[LDA] tetragonal (P42/nmc) Hf0.5Zr0.5O2 with Ga on 3.12% of the cation sites and P on 3.12% of the cation sites, stress-free, one quasi-random Hf15Zr15GaPO64 cell (remark: the same calculation in r2SCAN+rVV10 missed its lab check): energy referenced to the polar Pca21 structure = -39.3 meV per formula unit
[r²SCAN] Mg/Mo co-doped tetragonal ZrO₂ (P42/nmc) with 3.12% Mg and 3.12% Mo on the cation sites, zero stress, one Zr₃₀MgMoO₆₄ special quasirandom structure (SQS) (remark: the same calculation in r2SCAN+rVV10 missed its lab check): energy referenced to the polar Pca21 structure = 10.9 meV per formula unit
[PBEsol] (Ca, Nb) co-doped monoclinic HfO₂ (P21/c) with 6.25% Ca and 12.5% Nb on the cation sites, zero stress, one Hf₂₆Nb₄Ca₂O₆₄ special quasirandom structure (SQS) (remark: not checked against measurements): energy referenced to the polar Pca21 structure = -74.6 meV per formula unit
[HSE06 on r²SCAN+rVV10 geometries] (Zn, W) co-doped monoclinic ZrO₂ (P21/c) with 3.12% Zn and 3.12% W on the cation sites, zero stress, one Zr₃₀ZnWO₆₄ special quasirandom structure (SQS) (remark: not checked against measurements): energy referenced to the polar Pca21 structure = -57.2 meV per formula unit
[PBEsol] monoclinic (P21/c) ZrO2 with Ho on 12.5% of the cation sites and compensating vacancies on 3.12% of the O sites, stress-free, one quasi-random Zr28Ho4O62 cell (remark: not checked against measurements; a more distorted form of the stress-free polar phase is lower): energy referenced to the polar Pca21 structure = -42.8 meV per formula unit
[PBEsol] antipolar orthorhombic (Pbca) Hf0.5Zr0.5O2 with Si on 3.12% of the cation sites and Ce on 3.12% of the cation sites, stress-free, one quasi-random Hf15Zr15SiCeO64 cell (remark: not checked against measurements): energy referenced to the polar Pca21 structure = 4.7 meV per formula unit
[HSE06 on r²SCAN+rVV10 geometries] antipolar orthorhombic ZrO₂ (space group Pbca) with substitutional strontium at 3.12% of cation sites, charge-compensating vacancies at 1.56% of O sites and uncompensated vacancies at another 3.12% of O sites, zero stress, one Zr₃₁SrO₆₁ special quasirandom structure (SQS) (remark: not checked against measurements): energy referenced to the polar Pca21 structure = -5.6 meV per formula unit
[PBEsol] antipolar orthorhombic Pbca ZrO₂ with cation fractions of 3.12% silicon and 3.12% tin, zero stress, one Zr₃₀SiSnO₆₄ special quasirandom structure (SQS) (remark: not checked against measurements): energy referenced to the polar Pca21 structure = 4.4 meV per formula unit